Calculated properties

formula  case  functional  remark  ω$_{harm}$ of the guest (7th highest mode, fixed host) [1/cm]  ω$_{harm}$ of the guest (8th highest mode, fixed host) [1/cm]  ω$_{harm}$ of the guest (9th highest mode, fixed host) [1/cm]  ω$_{harm}$ of the guest (10th highest mode, fixed host) [1/cm]  ω$_{harm}$ of the guest (11th highest mode, fixed host) [1/cm]
normal-density amorphous SiO$_{2}$ generated by bond switching  one NH3 molecule, at one cell's lowest site, centred 2.36 Å from the nearest atom of the undisturbed glass, closest contact N to Si 2.00 Å, at rest  r2SCAN+rVV10  the glass is a bond-switching model  770  760  400  290  190